First-principles data

formula; case; method; remark; shortest bond length Al-N [Å]; longest bond length Al-N [Å]; bond length Al-F [Å]
AlN(0001), with three F for every four top Al atoms; "surface Al atom (bonded to 3 N and F; 1.8 Å below the adsorbate-free surface's top heavy atom; one of 2 alike) beside intact adsorbed EtOH, coverage 1.00 per nm²"; r²SCAN+rVV10; "the slab has an unscreened polarization field; a bond of the surface opens"; 1.86; 1.93; 1.95